crystal, space group, system, theory, result
MnPtSb, F-43m, "(110) surface plane, 8.8 Å film", DFT-PBE, mean distance to the nearest neighbour 2.625 Å; distance between the film's outermost nuclei 6.998 Å; shortest distance between two atoms 2.529 Å
Gd₃Sc₄InO₁₂, P3m1, -, DFT-PBE, energy of formation -3.10 eV/atom
Bi₂O₂Se, I4/mmm, "(100) surface plane, 7.7 Å film", DFT-r2SCAN, calculated smallest direct gap 1.889 eV
HfZrTiN3, P3m1, "neutral Zr vacancy, 24-atom cell, from the pure elements", DFT-PBEsol, defect formation energy 3.13 eV